Simulation summary

evGW0 gives chalcopyrite-ordered GaSb0.5As0.5 a computed band gap of 1.15 eV. In the lab, GaSb0.5As0.5 (alloy, F-43m) shows a band gap of 0.81 eV.
r2SCAN+rVV10 predicts that BiInSe3 (space group R3m, No. 160) has a density of 6.33 g/cm³ and a cohesive energy of 3.18 eV/atom.